Computed values

| compound | space group | method | result |
|---|---|---|---|
| Pt₂Co₃Cu₃ | C222, orthorhombic | PBEsol | bulk modulus K 213 GPa |
| Ta₃NbC₂N₂ | P-6m2, hexagonal | HSE06 | calculated band gap 0.00 eV |